Calculated properties

Sc3Ir4Ga [R-3m] was studied in DFT (r2SCAN), where its ρλ along the worst axis equals 791 ×10⁻¹⁶ Ω m².
C13H15Cl4N3O2Sn [P-1] was studied in r2SCAN+rVV10, where its EFG Vzz (Sn) equals 1.40 ×10²¹ V/m² and its asymmetry parameter η of the Sn EFG tensor equals 0.13.
K2Np3O8(SeO3)2 [P-1] was studied in hybrid DFT (HSE06), where its calculated band gap Eg equals 3.36 eV.
Within r2SCAN+SOC, PdGeS3 [C2/m] is found to have a r2SCAN+SOC band gap of 1.34 eV.
Cs2ZrAg2Po4 [C222] was studied in r2SCAN+rVV10, where its magnitude of e²qQ/h at the Zr site equals 1.66 MHz, its highest ν_NQR(Zr) equals 0.494 MHz, its EFG Vzz (Po) equals 31.6 ×10²¹ V/m² and its asymmetry parameter η of the Po EFG tensor equals 0.92.
Within DFT (r2SCAN), YbCuSi [P6_3/mmc] is found to have a ρλ along the worst axis of 67.9 ×10⁻¹⁶ Ω m².
Ba2NiSn6 [P-3m1] was studied in DFT (r2SCAN), where its unscreened Drude plasma energy equals 3.38 eV, its smallest principal Drude plasma energy ħω_p equals 3.28 eV, its lowest plasmon energy ħω_pl equals 11.58 eV, its solar absorptivity of the opaque material equals 43 %, its visible transmittance T_vis at a film thickness of 10 nm equals 24 % and its spectral width of the hyperbolic regime equals 0.00 eV.
CrPdAs [Pnma] was studied in DFT (r2SCAN), where its Pd–As nearest-neighbor distance equals 2.43 Å and its Cr–As nearest-neighbor distance equals 2.61 Å.
Within DFT (r2SCAN), Na4Sc3CrSe8 [R-3m] is found to have an average Bader charge of Na of 0.86 e, an average Bader charge of Sc of 1.82 e, an average Bader charge of Cr of 1.32 e and an average Bader charge of Se of -1.28 e.
La2Y [P-3m1] was studied in DFT (r2SCAN), where its reflectance at 450 nm equals 66 %, its reflectance at 550 nm equals 64 %, its reflectance at 633 nm equals 65 % and its reflectance at 650 nm equals 65 %.
Within DFT (r2SCAN), Fe2NiAl4 [I4/mmm] is found to have a C11 of 191 GPa, a C12 of 96.7 GPa, a C13 of 80.0 GPa, a C33 of 222 GPa, a C44 of 104 GPa and a C66 of 109 GPa.
Within DFT (r2SCAN), MnCo2 [Fd-3m] is found to have an interband ε2 at 3 eV of 17 and an interband ε2 at 5 eV of 6.2.
Within DFT (r2SCAN), La4PtGa [P2_1/m] is found to have a DOS at the Fermi level (SOC included) of 0.94 per eV per atom.
Within r2SCAN+rVV10, ScInSn2Cl8 [P-1] is found to have an enthalpy of formation of -1.58 eV atom⁻¹.
Cs3PdPb4 [Pmmn] was studied in DFT (r2SCAN), where its average Bader volume of Cs equals 44.6 Å^3, its average Bader volume of Pd equals 30.6 Å^3 and its average Bader volume of Pb equals 47.2 Å^3.
Tb3Zn11 [Immm] was studied in DFT (r2SCAN), where its enthalpy of formation equals -0.39 eV atom⁻¹.
RaMg2Bi2 [P-3m1] was studied in r2SCAN+rVV10, where its calculated band gap Eg equals 0.83 eV.
La6AuZn [I4/mmm] was studied in DFT (r2SCAN), where its orbital-resolved DOS at EF for La 5d (eV⁻¹ per La atom) equals 0.78, its orbital-resolved DOS at EF for La 4f (eV⁻¹ per La atom) equals 0.094, its orbital-resolved DOS at EF for Au 5d (eV⁻¹ per Au atom) equals 0.091 and its orbital-resolved DOS at EF for Zn 3d (eV⁻¹ per Zn atom) equals 0.008.
Within r2SCAN+rVV10, C15H18O4 [P2_1] is found to have a V/N of 8.8 Å^3/atom.
Within DFT (r2SCAN), PtCu2 [C2/m] is found to have a Pt 5d PDOS per atom integrated over occupied states of 9.2, a band center ε_5d − EF of occupied Pt states of -3.10 eV, a Cu 3d PDOS per atom integrated over occupied states of 9.8 and a band center ε_3d − EF of occupied Cu states of -2.50 eV.
InHf4S8 [R-3m] was studied in r2SCAN+rVV10, where its interband ε2 at 3 eV equals 13 and its interband ε2 at 5 eV equals 4.2.
Within r2SCAN+rVV10 shifted to the HSE06 gap, MnSn2S3 [Pnma] is found to have a n (E ∥ a, λ = 589 nm) of 4.02, a real part of the refractive index for E ∥ b at 589 nm of 4.04 and a RI at 589 nm (along c) of 3.38.
Within DFT (r2SCAN), La2YGa2 [C2/m] is found to have an orbital-resolved DOS at EF for La 5d (eV⁻¹ per La atom) of 0.76, an orbital-resolved DOS at EF for La 4f (eV⁻¹ per La atom) of 0.066, an orbital-resolved DOS at EF for Y 4d (eV⁻¹ per Y atom) of 0.58, an orbital-resolved DOS at EF for Ga 4s (eV⁻¹ per Ga atom) of 0.023 and an orbital-resolved DOS at EF for Ga 4p (eV⁻¹ per Ga atom) of 0.38.
Within DFT (r2SCAN), TaMo7 [Immm] is found to have a shear modulus of elasticity of 121 GPa, a modulus of elasticity of 314 GPa, a lateral contraction ratio ν of 0.30, a calculated density of 11.1 g/cc, a bulk modulus (K) of 265 GPa and a universal anisotropy factor AU of 0.27.